α-quartz silica in #154, Sn-F pair (SnSi–FO), charge 0, spin 1/2, about C1 symmetry, nucleus: O with 2 Si at 1.62 to 1.63 Å, 3.15 Å from the atom with the most spin
functional: HSE06 hybrid DFT
isotropic ¹⁷O hyperfine coupling a: -19.2 MHz
axial ¹⁷O hyperfine coupling b (A∥ = a + 2b): -3.31 MHz
quadrupole coupling eQVzz/h of ¹⁷O: -5.34 MHz
field-gradient asymmetry η: 0.20
net spin on the atom (in its Voronoi cell): 0.039 electrons
net s spin on the atom (in its PAW sphere): 0.002 electrons

monoclinic HfO2 in P21/c, interstitial Al
functional: r2SCAN meta-GGA
remark: this charge state isn't settled
Bader charge of the Al atom (defect charge -1): 1.74 e

SiO$_2$ on fully strained Si$_{0.75}$Ge$_{0.25}$(001) (a$_∥$ = a_Si), Si dangling bond (backed by two Si and one Ge, a centre of the Pb family) near the interface, 0.9 Å into the Si0.75Ge0.25 from interface 1, total charge 0, reaction: Si-H → bare Si + H in a nearby bond
functional: RPBE + transition-state theory with a kT/h prefactor
remark: one path at one site in one model; more than one step, with one saddle converged; the products have a lower arrangement; the same calculation in HSE06 missed its lab check
log10 of the zero-point-corrected reverse rate per second (at 125 °C): 7.7
log10 of the zero-point-corrected reverse rate per second (at 400 °C): 10.1

gaseous SeO2F, name: fluorodioxoselenium
functional: binary-encounter-Bethe (BEB) theory on Hartree-Fock orbitals with an ωB97M-V threshold
remark: not checked against measurements; its ionization threshold is unsure
peak total electron-impact ionization cross section: 6.07 Å²
electron energy at the peak of the ionization cross section: 104 eV

Ir on Zr's site in amorphous Ru50Zr50, mean over sites
functional: r2SCAN meta-GGA
remark: not checked against measurements; a learned potential made the glass; only 1 site gave a value; sites were chosen for an easy hop of the host's atom
binding energy to a neighbouring Zr vacancy (positive if they attract): -0.06 eV
barrier to hop into a neighbouring Zr vacancy: 0.41 eV

interstitial Cl in the subsurface of Al-terminated Al$_3$Ta(110), 1.4 Cl atoms/nm², most stable site 2.15 to 5 Å deep
functional: RPBE on rescaled rev-vdW-DF2 geometries
remark: the same calculation in rev-vdW-DF2 missed its lab check on pure metals; metastable, as a structure with a displaced host atom lies over 1 eV lower
absorption energy (Cl taken from gaseous HCl minus ½ H2, negative if exothermic): 5.78 eV
energy relative to Cl on the surface: 7.05 eV

Sc4BCl6 in Pbam, r2SCAN structure, axes c < a < b
functional: r2SCAN meta-GGA
mean Fermi velocity: 2.53 ×10⁵ m/s

surface decomposition of Ru(OH)* to RuO* + H* on the Al termination of RuAl(100)
functional: harmonic transition-state theory on RPBE//rev-vdW-DF2
log10 of the forward rate constant in s⁻¹ (200 °C): -1.4
log10 of the forward rate constant in s⁻¹ (300 °C): 0.8
log10 of the forward rate constant in s⁻¹ (400 °C): 2.4
log10 of the backward rate constant in s⁻¹ (300 °C, per site at unit coverages): 4.2

a parallel bilayer of CdI2-type PbCl2 on InSe midway between AbbA BcA and AbbA CaB stacking, sites lettered from the bottom, anions in capitals, strained to a common lattice
functional: r²SCAN+rVV10
remark: not checked against measurements
energy relative to AbbA BcA stacking: 15.40 meV per unit cell
interlayer spacing between the facing atomic planes: 3.149 Å
electrostatic potential step (vacuum above minus below): 52.7 mV

antipolar Hf$_{0.5}$Zr$_{0.5}$O$_2$ (orthorhombic, Pbca, No. 61) with cation-site occupancies of 3.12% Y and 3.12% Ga and a compensating O-site vacancy fraction of 1.56%, stress-free, one quasi-random Hf15Zr15YGaO63 cell
functional: r2SCAN meta-GGA
remark: not checked against measurements
shortest edge of the pseudocubic cell: 5.033 Å
middle edge of the pseudocubic cell: 5.092 Å
longest edge of the pseudocubic cell: 5.244 Å

chlorine-passivated silicon (001) surface with 2×1 periodicity, reaction Ge2H6(g) + Cl* → GeH3* + GeH3Cl(g) (exchange with a surface group; the two bonds swap partners) at a surface Si atom, 2.36 nm² cell
functional: r²SCAN+rVV10
remark: not checked against measurements; includes a rearrangement after desorption; other bonds change too; the product isn't quite the equation's
desorption energy of the gaseous product: -0.15 eV

gas-phase dissociative ionization e⁻ + AlF3(PMe3) → AlF2(PMe3)⁺ + F + 2 e⁻
functional: PBE0-D3(BJ)//ωB97X-D3(BJ)
remark: not checked against measurements
thermochemical threshold energy at 0 K: 12.46 eV

the second transition state in the aqueous cleavage of the Al-O bond of Al(OH)2(H2O)-OSi(OH)3 (a cluster model of a silicate of Al) by HO2⁻ (keeping its O-O bond), 3 further explicit waters, etchant at 1 mol/L, a path on which the metal first binds the new group; at this point: 2 H transfers
functional: B3LYP-D4/C-PCM
Al-O distance (bond to the leaving group): 1.951 Å
magnitude of the imaginary frequency: 327 cm-1

isolated neutral He–Tl diatomic system, lowest electronic state found, spin-unrestricted
functional: scalar-relativistic r²SCAN
expectation value of S² (1.4 Å apart): 0.75
expectation value of S² (1.5 Å apart): 0.75
expectation value of S² (1.6 Å apart): 0.75
expectation value of S² (1.8 Å apart): 0.75
expectation value of S² (2 Å apart): 0.75
expectation value of S² (2.2 Å apart): 0.75

an O vacancy near the interface of amorphous HfO2 on amorphous InGaZnO4, 5.7 Å into the amorphous HfO2 from interface 1, at a site bonded to 3 Hf
functional: r2SCAN meta-GGA
remark: one site in one model; shallow levels aren't counted; a lower structure may be missing
stable charge across the gap of amorphous InGaZnO4: 2 e

bixbyite indium(III) oxide in #206, Mo substituting for In (MoIn), charge +3, on the In site with 6 O at 2.13 to 2.23 Å, atom: In with 6 O at 2.13 to 2.42 Å, 3.5 Å from the defect
functional: r2SCAN meta-GGA
Bader charge of In (ground state): 1.93 e
change in the Bader charge of In (from the perfect crystal): -0.01 e